Computed values

fluorinated MgO(111), with 13.1 bridging F per nm², surface F atom (bonded to 3 Mg; level with the surface's top heavy atom; one of 12 alike)
functional: r2SCAN+rVV10
bond length d(F-Mg): 1.96 Å